Calculated properties

We ran B3LYP-D4/C-PCM with no outer waters on the aqueous species TiO(OH)$_4$²⁻ (dist. sq. pyramidal, mult. = 1) and found that its r(O–H) for the most positive H is 0.968 Å, its zero-point vibrational energy (ZPVE) is 137.0 kJ mol⁻¹ and its CN(Ti) is 5. We ran r2SCAN+rVV10 on a C atom (in C2H6AlO; bonded to 2 H, C and Al) of the adsorbed product of the step O-AlEt2* + H2O → O-AlEt(OH)* + C2H6 (earlier: AlEt3 monomer binds at O-H and loses Et as C2H6) on α-cristobalite SiO$_2$(101) surface with 4.9 single silanol groups per nm² (at a coverage of 0.61/nm²) (remark: the product may have lower forms) and found that its C–H bond length is 1.10 Å, its C-C bond distance is 1.54 Å, its C–Al bond length is 1.95 Å and its height along the surface normal, measured from the adsorbate-free slab's topmost heavy atom is 2.2 Å. When the gas-phase dissociative electron attachment e⁻ + LaH(OMe)2 → LaH(OMe)⁻ + OCH3 is calculated with r2SCAN-D4//ωB97X-D3(BJ) (remark: not checked against measurements), the E$_{th}$ (thermochemical, 0 K) is 4.03 eV. When the reaction [C5H13O2Si]* + Ru(tmm)(CO)3 → [C5H13O2Si]Ru(tmm)(CO)2* + CO (Ru(tmm)(CO)3 = tricarbonyl(trimethylenemethane)ruthenium) at a full inhibitor layer of trimethoxy(propyl)silane (bound by Si(nPr)(OMe)3 + H* → SiC5H13O2* + CH4O; 2.0 per nm²) on amorphous TiO$_2$ surface bearing 4.1 OH groups per nm² (in-plane cell area 1.46 nm²) is calculated with r2SCAN+rVV10 (remark: an unconfirmed saddle; one patch of a glass that a learned potential made), the transition-state Bader charge of the reacting O atom is -1.41 e, the transition-state Bader charge of the reacting Ru atom is 0.89 e and the transition-state Bader charge of the reacting C atom is 1.12 e. When the reaction N2O* → N2* + O* on Ru(0001) precovered with 1.9 (EtCp) per nm² (1.59 nm² cell) is calculated with r2SCAN+rVV10//rev-vdW-DF2 (remark: not checked against measurements), the ΔE$_{rxn}$ (species adsorbed separately) is -2.59 eV. When Si–N bond scission by aqueous HF/HCl in the SiN_x model cluster Si(OH)$_3$-NH$_2$ (3 additional explicit water molecules, 1 M preassociated etchant, associative pathway) is calculated with ωB97M-V/C-PCM//B3LYP-D4 (remark: this method missed its lab check; the change with temperature is unreliable; ωB97M-V's Si-N barriers are far below those from measured etch rates), the per-bond log10 TST rate (rate in s⁻¹) for 1 M preassociated etchant at T = 80 °C is 10.0. When an In atom (with a share of the trapped electrons; neighbours O at 2.14, 2.15, 2.21 and 2.41 Å; nearest metal Ga at 2.67 Å; 1.85 Å from the defect) at an O vacancy holding one H (charge -1; as H on metal; the missing O was bonded to 2 In and 1 Ga; nearest metals Ga at 1.6 Å, In at 1.9 Å, In at 2.3 Å, In at 3.2 Å and Zn at 3.3 Å) in amorphous InGaZnO_x (In/Ga/Zn molar ratio 1/2/1) is calculated with HSE06 on r2SCAN geometries (remark: such values missed their lab check, which had only other elements; a learned potential made the glass; metals trap two of the electrons, and in HSE06 such forms are almost never as stable as charge +1), the C_Q(¹¹⁵In) is -311 MHz and the asymmetry parameter of the nuclear quadrupole interaction is 0.24. When the band of the torsion of SiH bonded to Si (mixed with the bend of H bonded to two Si; one mode per cell) at the reacting site after the step SiH3* → SiH* + H2(g) (at two bonded surface atoms (Si-SiH3 and Si-H)) on Si(110) slab with H atoms on the remaining surface sites (1.3 nm² per periodic cell) is calculated with PBEsol (remark: the product may have lower forms), the wave number (harmonic) is 476 1/cm.